At the transition-state theory on optB88-vdW//r2SCAN+rVV10 (no better than guessing on published processes) level, the initial uptake of MoO2Cl2 after the inhibitor dichlorodimethylsilane (100 Pa; a layer with a one-molecule gap in each cell wherever it stays) on adsorbate-free W(110) against non-crystalline Si<sub>3</sub>N<sub>4</sub> with 4.3 NH<sub>2</sub> and 4.3 NH per square nanometre (precursor at 10 Pa) (remark: r2SCAN+rVV10 missed its lab check on sticking probabilities; first steps on ideal surfaces, not a film's selectivity; one patch of a glass that a learned potential made; the slab has a lower form; this approach missed its lab check on selectivity; uptake on Si3N4 is rough; uptake on W(110) may be too high) shows a log10 of the uptake rate on W(110) over that on Si3N4 (250 °C) of 3.0, a log10 of the uptake rate on W(110) over that on Si3N4 (400 °C) of 2.9 and a log10 of the uptake rate on W(110) over that on Si3N4 (550 °C) of 2.8.